Within DFT (PBEsol), Zr6NiSi5 [P-1] (far pair) is found to have a N(E) within ~0.4 eV of E$_{F}$ of 0.562 states/eV per atom.

The (010) face of monoclinic Al$_{3}$As$_{5}$Ga$_{2}$ [Cm, #8] (6.0 Å film) was studied in HSE03, where its theoretical bandgap equals 0.76 eV.

Within SevenNet-0+D3(BJ) (machine-learned potential), an arsenic-on-nitrogen substitution (next to 5 In and 1 Sc) in orthorhombic InN$_{2}$Sc [Pmma, #51] (1 in 16) is found to have a substitution energy of 3.84 eV.

A manganese-on-copper substitution in tetragonal Cu$_{2}$F$_{2}$SSeSr$_{2}$ [P4mm, #99] (1 in 8) was studied in DFT (PBEsol), where its total spin moment per cell equals 4.074 Bohr magnetons and its largest on-site spin moment equals 3.372 Bohr magnetons.

Within DFT (PBEsol), substitutional indium in cubic Cu [Fm$\bar{3}$m, #225] (1 in 27) is found to have a N(E) within ~0.4 eV of E$_{F}$ of 0.281 states/eV per atom.

Pd substituting for Ge in GeS2 [I-42d] (1 in 10) was studied in r2SCAN+rVV10, where its substitution energy equals 2.77 eV.

An aluminum-on-gallium substitution in tetragonal GaGeMn [P4/nmm, #129] (1 in 8) was studied in DFT (r2SCAN), where its substitution energy equals -0.09 eV.

A gallium-on-aluminum substitution in cubic AlCu$_{4}$Sc [F$\bar{4}$3m, #216] (1 in 4) was studied in MACE-MPA-0 (machine-learned potential), where its substitution energy equals 0.11 eV.

The (100) face of tetragonal Pd$_{2}$Si [P4/nmm, #129] (5.6 Å film) was studied in DFT (r2SCAN), where its work function φ equals 4.57 eV. In experiments on Pd2Si (P-62m), the work function is 5.1 eV.

tetragonal BrFRb [I4/mmm, #139] was studied in DFT (PBEsol), where its theoretical bandgap equals 2.25 eV.

Cs2SnBr2I2 [I4/mmm] was studied in DFT (r2SCAN), where its theoretical bandgap equals 1.38 eV.

A gold-on-rhodium substitution (site 1 of 2) in tetragonal IrRh$_{3}$ [I4/mmm, #139] (1 in 24) was studied in SevenNet-0 (machine-learned potential), where its substitution energy equals 0.68 eV.